Calculated properties

- PbS [Cmcm], external pressure of 8 GPa: r²SCAN+rVV10 longest distance from Pb to its first shell of neighbours 2.879 Å, change in volume -12.44 %
- BaPbNCl [Pmm2]: DFT (r2SCAN) longest distance from Pb to its first shell of neighbours 2.324 Å